DFT results

- Ba3PdO (Pnma): r2SCAN+rVV10 B 39 GPa, shear elastic modulus 15 GPa, elastic modulus 39 GPa